{"formula": "zirconium ditelluride", "sg": "R-3m", "xc": "DFT-HSE06", "calculated band gap [eV]": 0.0}